Calculated properties

| compound | space group | case | functional | remark | result |
|---|---|---|---|---|---|
| Cu2ZnSiS2Se2 | Fmm2 | at 12 GPa | r²SCAN | - | hole effective mass m_h* harmonically averaged over directions 0.473 mₑ |
| tetragonal BeMnS₂ | I-42d | at 1.5 GPa | r²SCAN | - | hole effective mass m_h* harmonically averaged over directions 1.826 mₑ; largest local magnetic moment (spin contribution) 4.257 Bohr magnetons; median photon energy of the optical transitions 6.839 eV |
| cubic O₈SiSn₆ | F-43m | - | GGA-PBEsol | doubtful | hole effective mass m_h* harmonically averaged over directions 1.486 mₑ |
| rhombohedral Mg₃Se₂SnTe₂ | R3m | +2.4% biaxial strain in the (11-20) plane, other dimensions held | r²SCAN | - | hole effective mass m_h* harmonically averaged over directions 0.514 mₑ; E(ε) − E(0) 10.51 meV/atom; direction-averaged in-plane stress σ_ip (positive for tension) 2.550 GPa |
| CsSrBi | P4/nmm | at 1 GPa | HSEsol | doubtful | hole effective mass m_h* harmonically averaged over directions 0.945 mₑ |
| LuOBr | Pmmn | on the lattice of ScOBr | r2SCAN+rVV10+SOC | - | hole effective mass m_h* harmonically averaged over directions 0.747 mₑ |
| triclinic C₇H₈O₂Te | P-1 | at 4 GPa | r2SCAN+D3(BJ)-ATM | doubtful: the cell isn't fully relaxed | hole effective mass m_h* harmonically averaged over directions 1.365 mₑ |
| monoclinic C₅H₄N₂O₂ | P2₁/m | at 3 GPa | HSE06+D3(BJ) | doubtful | hole effective mass m_h* harmonically averaged over directions 6.092 mₑ |
| Li2SnTe3 | Imm2 | - | GGA-PBEsol | doubtful | hole effective mass m_h* harmonically averaged over directions 0.941 mₑ |
| tetragonal CO₂ | P4₂/mnm | - | DFT-LDA | doubtful | hole effective mass m_h* harmonically averaged over directions 2.801 mₑ |
| orthorhombic AgAsF₄ | Pmn2₁ | - | r²SCAN | doubtful | hole effective mass m_h* harmonically averaged over directions 4.572 mₑ |
| trigonal CdMg₂O₄Zn | P3m1 | +2.4% biaxial strain in the (0001) plane | rSCAN | - | hole effective mass m_h* harmonically averaged over directions 1.078 mₑ |
| trigonal AgMo₂O₈Sc | P-3m1 | - | AM05 | doubtful | hole effective mass m_h* harmonically averaged over directions 8.708 mₑ |
| rhombohedral Cs₂HgNa₂Sb₂ | R-3m | - | GGA-PBEsol | doubtful | hole effective mass m_h* harmonically averaged over directions 1.078 mₑ |
| K2CN2 | C2/m | - | HSE | doubtful | hole effective mass m_h* harmonically averaged over directions 3.020 mₑ |
| orthorhombic BaO₆PbSn₂ | Amm2 | +1% biaxial strain in the (001) plane | r²SCAN | doubtful | hole effective mass m_h* harmonically averaged over directions 1.353 mₑ |